the gas-phase dissociative electron attachment e⁻ + EtCpH → C5H5⁻ (SMILES [C]1=CC=CC1) + C2H5, parent molecule: 1-ethylcyclopentadiene
functional: B2GP-PLYP-D3(BJ)//ωB97X-D3(BJ)
remark: not checked against measurements
thermochemical onset at 0 K: 3.29 eV

tantalum hemicarbide (#164), Al dopant on a C site (Al_C), element-rich limits at μi = μi(pure element) or where a vacancy formation energy reaches zero, other compounds neglected
functional: RPBE on r2SCAN geometries
remark: not checked against measurements
E_sol(Al), Ta-rich, μ_Al = E_bulk(Al): 4.42 eV
E_sol(Al), C-rich, μ_Al = E_bulk(Al): 6.41 eV

CH₃CH(CH₃)CH(CH₃)CH₃ adsorbed on CsCl-type RuSi(110) with Ru/Si termination
functional: optB88-vdW//rev-vdW-DF2
remark: the same calculation in rev-vdW-DF2 missed its lab check on binding energies
ΔG_ads (harmonic approximation, 200 °C, 10 Pa): 0.50 eV
ΔG_ads (harmonic approximation, 300 °C, 10 Pa): 0.75 eV
ΔG_ads (harmonic approximation, 400 °C, 10 Pa): 1.00 eV

Si on Hf's site in a stack of monoclinic HfO2(010) between Pt(111) electrodes, 3.2 Å from the electrode's outer plane at interface 1, in the monoclinic HfO2, at a site bonded to 7 O, 9.4×10¹³ per cm²
functional: LAK
remark: one site in one model; the defect moves or rebonds away from this site; run without spin; not checked against measurements
E_form at the electrode EF (vs. Si and hcp Hf): 2.60 eV

otherwise H-covered Si(110), band of the rock of PH2 bonded to Si (one mode per cell) at the reacting site after the step PH3(g) → PH2* + H* (at two bonded surface atoms (bare Si and bare Si)), 1.3 nm² cell
functional: rev-vdW-DF2
remark: the product may have lower forms
harmonic frequency ω: 665 cm⁻¹

bulk ZrF4 (C2/c), etch reaction ZrF4(s) + 3 NH3(g) → ZrF(NH2)3(g) + 3 HF(g)
functional: ωB97M-V//r2SCAN+rVV10
remark: only r2SCAN+rVV10 has a lab check's verdict
overall reaction energy per removed atom: 6.37 eV

bare Pt(111) slab, one impact of a neutral 6.8 eV Xe atom, incident at 30° from the normal, on a line that passes 0.61 Å from Pt at the top and 0.42 Å from Pt 2.3 Å below the top, slab at 0 K, at the moment of the greatest force on the projectile
functional: PBEsol on r2SCAN geometries
remark: not checked against measurements; one trajectory, not a mean
potential energy relative to the slab at rest and the projectile at infinity: 3.66 eV

gaseous CHF2CHF2, name: 1,1,2,2-tetrafluoroethane
functional: binary-encounter-Bethe (BEB) theory on Hartree-Fock orbitals with an ωB97M-V threshold
remark: not checked against measurements; its ionization threshold is unsure
position of the maximum in the electron ionisation cross-section: 118 eV